Simulation summary

Crystal; Functional; Remark; Log10 of the doping limit per cm³
crystal of SnSe grown at anion share 1 and a temperature of 550 °C, with sodium doping of 10^16.3 per cm³; r2SCAN; in holes, at the solubility limit; 20.47
crystal of GaAs grown at anion share 0.33 and a temperature of 830 °C, with beryllium doping of 10^18.45 per cm³; r2SCAN; in holes, at the solubility limit; 20.36
boron-doped 4H-SiC with a doping concentration of 10^17 cm⁻³, grown at 1425 °C and anion share 0.8; r2SCAN; in holes, at the solubility limit; 17.74